First-principles data

r²SCAN gives AuAl2S3I (space group Cm) a harmonic mean of the directional hole effective masses of 1.536 m_e.
TM gives Al2Mg2Se5 (space group P-3m1, no. 164) (+3% shear, axes [1-100] and [0001]) a harmonic mean of the directional hole effective masses of 0.801 m_e.
r²SCAN+D4 gives AlGaSe3 (space group Cmc2_1, no. 36) a harmonic mean of the directional hole effective masses of 0.617 m_e.
revTPSS gives Ca2AlNbO6 (space group Fm-3m) (remark: doubtful) a harmonic mean of the directional hole effective masses of 1.135 m_e.